First-principles data

At the r2SCAN with spin–orbit coupling level, AsBaO3 [P1] shows a spin-splitting energy ΔE (VB) of 11 meV and an energy separation of the spin-split conduction bands of 0.00 meV.

At the r²SCAN level, CSeTe2Y4 [P2/m] shows a plasma frequency of 2.58 eV, a root-mean-square Fermi velocity of 4.30 ×10⁵ m/s, a ρλ of 33.8 ×10⁻¹⁶ Ω m², a minimum plasma frequency of 2.03 eV, a largest intraband plasma frequency of 2.85 eV and a product of resistivity and electron mean free path along the most favourable axis of 28.1 ×10⁻¹⁶ Ω m².

According to r²SCAN, Ba2Rh3Sn [R-3m] has a formation energy from the elements of -0.42 eV atom⁻¹.

At the r²SCAN level, AgAu2La [Fm-3m] shows an imaginary part of the dielectric constant due to interband transitions at 3 eV of 5.5 and an imaginary part of the dielectric constant due to interband transitions at 5 eV of 5.6.

At the r2SCAN+rVV10 level, the 119Sn Mössbauer spectrum of BiCuSnTe3 [P21/m] shows a Sn Mössbauer isomer shift with respect to CaSnO3 or SnO2 of 3.41 mm/s, a Sn quadrupole splitting of 0.33 mm/s, an electric field gradient Vzz at Sn of -3.93 ×10²¹ V/m² and a tin electric field gradient (EFG) asymmetry parameter of 0.35.

At the r²SCAN level, Ga2HfZn2 [Cmcm] shows a Hf-5d N(EF) per eV per Hf atom of 0.69, a Zn-3d N(EF) per eV per Zn atom of 0.008, a Ga-4s N(EF) per eV per Ga atom of 0.022 and a Ga-4p N(EF) per eV per Ga atom of 0.17.

According to r2SCAN+rVV10, InSbSe4 [P2/m] has a n(Se 4p) per atom summed over filled states of 4.4 and a centroid of the occupied Se 4p PDOS (EF = 0) of -2.23 eV.

At the r2SCAN shifted to the HSE06 gap level, LiNbO3 [C2/m] shows a refractive index at 28° from [001] at a wavelength of 589 nm of 1.96, a 589 nm refractive index along an indicatrix axis inclined at 16° to a of 2.11 and a b-axis refractive index at 589 nm of 2.12. As measured, LiNbO3 (R3c) has a refractive index of 2.29 (at 550 nm, in the basal plane, 300 K).

According to r²SCAN, Nb14PdPt [Cmmm] has an abs. cross section per particle volume (small sphere in water, 400–700 nm) of 13 μm²/μm³ and an abs. cross section per particle volume (small sphere in water, 700–1350 nm) of 3.0 μm²/μm³.

At the r²SCAN level, Au2Ge2Sr [P4/nmm] shows a n(Au 5d) per atom summed over filled states of 9.6, a centroid of the occupied Au 5d PDOS (EF = 0) of -5.09 eV, a n(Ge 4s) per atom summed over filled states of 1.7, a centroid of the occupied Ge 4s PDOS (EF = 0) of -8.46 eV, a n(Ge 4p) per atom summed over filled states of 3.2 and a centroid of the occupied Ge 4p PDOS (EF = 0) of -3.21 eV.

According to r2SCAN+rVV10, Ga2Na2STe3 [C2] has a density of states effective mass for electrons of 0.26 m_e, an effective density of states in the conduction band at 300 K of 3.3e+18 cm^-3, an energy of the next conduction band above the lowest one of 0.66 eV, a hole effective mass mh* of 0.62 m_e, a density of states effective mass of holes of 0.64 m_e and an effective valence band density of states (300 K) of 1.3e+19 cm^-3.

According to r²SCAN, AlPd5V [P4/mmm] has a Pd–Al nearest-neighbor distance of 2.49 Å, a dNN(Pd–Pd) of 2.73 Å and a V–Pd nearest-neighbor distance of 2.73 Å.